Compound	Space group	Case	Method	Remark	Result
the reaction Si2H6* → 2 SiH3* on Si-terminated tetragonal MoSi2(112) precovered with 7.3 O per nm²	-	1.24 nm² cell	rev-vdW-DF2	not checked against measurements; the surface itself rearranges; the layer rearranges into a lower form than its reference; the layer has a lower arrangement that the search missed; may include a further rebuilding of the surface	reaction energy with each species adsorbed separately -1.60 eV
Sb2 cluster adsorbed on Si(111) with 1 ML H (H to top Si atom ratio of 1:1)	-	lowest-energy isomer identified, without surface reaction	r2SCAN+rVV10	this method missed its lab check; rests on an intact structure that is metastable against reacting with the surface	−E_form per atom of the adsorbed cluster, relative to isolated adatoms (positive = stable) 1.37 eV; detachment energy of one atom to an isolated adatom 2.74 eV; per-atom atomisation energy of the adsorbed cluster into gas-phase atoms, leaving the clean slab 1.52 eV
an isolated pair of neutral Cu and Pd atoms	-	lowest electronic state found	scalar-relativistic r2SCAN	-	highest occupied orbital eigenvalue ε_H at 1.3 Å -4.08 eV; highest occupied orbital eigenvalue ε_H at 1.4 Å -4.26 eV; highest occupied orbital eigenvalue ε_H at 1.5 Å -4.59 eV; highest occupied orbital eigenvalue ε_H at 1.6 Å -4.90 eV; highest occupied orbital eigenvalue ε_H at 1.8 Å -5.12 eV; highest occupied orbital eigenvalue ε_H at 2 Å -5.21 eV
the fcc Cu(001) / Al-terminated θ-CuAl2(001) junction	-	listed from the bottom up, matched at 29:5 surface cells, strained by up to 0.7%, each crystal's close-packed rows turned from the last one's by 3°	RPBE	the same calculation in r2SCAN missed its lab check; an idealized interface	adhesion work of CuAl₂ atop Cu 1.88 J m-2
Si-Si bond cleavage in Si(OH)₂F-SiH₃ (a cluster model of silicon) by F⁻ in aqueous solution	-	microsolvated by 3 extra waters, 1 mol/L etchant, associative route	ωB97M-V/SMD//B3LYP-D4	this method missed its lab check	E_elec(RC) rel. to isolated reactants -59.5 kJ/mol; ΔE‡_el (separated reactants → TS1, Si-F bond formation) -53.1 kJ/mol; electronic energy ΔE of the first intermediate (an adduct) with the separated reactants as zero -77.9 kJ/mol; ΔE_el(TS2, Si–Si cleavage) vs. separated reactants -16.8 kJ/mol; INT2 electronic energy relative to infinitely separated reactants (bond broken, new substituent on the central atom) -37.6 kJ/mol; electronic energy of TS3 (H transfer) relative to the separated reactants -32.3 kJ/mol
SrO in the B1 (NaCl) phase	-	stress-free, space group Fm-3m, pseudocubic axes a ≤ b ≤ c	PBEsol on r2SCAN+rVV10 geometries	not checked against measurements	avg. Sr Born effective charge (BEC, aa component) 2.45 e; bb component of the Born effective charge tensor averaged over Sr sites 2.45 e; mean Sr Born charge Z* parallel to the c axis 2.45 e; avg. O Born effective charge (BEC, aa component) -2.45 e; bb component of the Born effective charge tensor averaged over O sites -2.45 e; mean O Born charge Z* parallel to the c axis -2.45 e
Al(CH₃CH(CH₂)CH₃)2(Cp)* → Al(CH₃CH(CH₂)CH₃)2* + (Cp)* on the Al/Ni-terminated NiAl(110) surface	-	-	r2SCAN+rVV10//rev-vdW-DF2	this method puts whole depositions too far uphill	reaction energy with each species adsorbed separately -0.85 eV
(110) MgF₂	-	ligand transfer F* + BCl3 → Cl* + BFCl2, which hands Cl to a top Mg atom (originally bonded to 5 F), 1.58 nm² surface cell	rev-vdW-DF2//r2SCAN+rVV10	r2SCAN+rVV10 missed its lab check on barriers; a higher saddle may lie on the way; no saddle was found; the ligand ends on another atom	overall energy barrier, desorption included (largest energy rise from any state to any later state) 0.46 eV
Pd2PbBi	Cmc21	r2SCAN structure, axes b < a < c	r2SCAN + Boltzmann transport with a constant relaxation time	this method missed its lab check on Hall coefficients for a constant mean free path; a component's sign depends on the scattering that is assumed	ordinary R_H at 295 K (H ∥ a, low-field limit, negative if electron-like) -4.48 ×10⁻¹⁰ m³/C; low-field ordinary Hall constant at 295 K for a field applied along the b direction (positive if hole-like) 1.02 ×10⁻¹⁰ m³/C; ordinary Hall resistivity per unit field ρ_H/B at 295 K for weak B along c (negative for electron-like conduction) -0.784 ×10⁻¹⁰ m³/C; orientationally averaged weak-field ordinary Hall coefficient at 295 K -1.42 ×10⁻¹⁰ m³/C
rock salt-type AlN:Ga (66.7% of cations)	-	zero pressure, one Ga₃₂Al₁₆N₄₈ SQS	r2SCAN+rVV10	-	volume per cation 17.94 Å³
decomposition of surface-bound H₂O to surface-bound OH and hydrogen adatom on Ru(0001)	-	-	rev-vdW-DF2	this method missed its lab check	E_TS − E_IS, with the adsorbed reactant as initial state 0.81 eV; E_TS relative to the gas-phase reactant 0.20 eV
Au_5/θ-TaN(0001)-Ta (clean surface, Ta-terminated)	-	lowest-energy isomer identified, without surface reaction	RPBE	the same calculation in r2SCAN+rVV10 missed its lab check	−E_form per atom of the adsorbed cluster, relative to isolated adatoms (positive = stable) -0.17 eV; detachment energy of one atom to an isolated adatom -0.30 eV; per-atom energy with the bulk metal as zero -0.99 eV; per-atom atomisation energy of the adsorbed cluster into gas-phase atoms, leaving the clean slab 3.45 eV; dissociation energy into adsorbed 3-atom and 2-atom clusters -0.42 eV
bare Mo(110) slab	-	MoOCl4 adsorbed on a full inhibitor layer of (dimethylamino)trimethylsilane (bound by SiMe3(NMe2) → SiC5H14N* + ½ H2; 2.0 per nm²), less one molecule per cell,, 1.54 nm² supercell	transition-state theory on optB88-vdW//r2SCAN+rVV10	not checked against measurements; with estimated vibrations	Arrhenius E_a for molecular desorption at 400 °C 6.42 eV; log10 of the first-order rate constant for molecular desorption in s⁻¹ at 250 °C -44.3; log10 of the first-order rate constant for molecular desorption in s⁻¹ at 400 °C -30.5; log10 of the first-order rate constant for molecular desorption in s⁻¹ at 550 °C -21.8
Ni atom inserted into amorphous SiO₂	-	net charge +2, Fermi energy at midgap, cell average over ground-state sites	r2SCAN	not checked against measurements; a learned potential made the glass	dissolution energy relative to bulk Ni 4.13 eV; E_sol (ref. free Ni atom) -0.46 eV
7-layer stack of H-MoTe2 in AbA BcB CaC AbA BcB CaC AbA stacking	-	stacking sequence read from the bottom up, capital letters denote anions	rev-vdW-DF2 with spin-orbit coupling	not checked against measurements	valence band edge E_v(K) relative to the vacuum above the top surface -4.956 eV; layer 1 contribution to the VBM (layers counted from the bottom) 0.00 %; layer 2 contribution to the VBM (layers counted from the bottom) 0.00 %; layer 3 contribution to the VBM (layers counted from the bottom) 0.00 %; layer 4 contribution to the VBM (layers counted from the bottom) 0.00 %; layer 5 contribution to the VBM (layers counted from the bottom) 0.00 %
HZO	Pc, #7	C–H complex (C_O–Hᵢ), polar orthorhombic phase, Hf and Zr in alternate (001) planes, charge +3, at a 3-fold site of O, C1 symmetry, local vibrational mode: the highest of 5, mainly a stretch of C-H	r2SCAN	the structure may be metastable in r2SCAN	KE(defect H)/KE(mode) 0.93; KE(defect C)/KE(mode) 0.07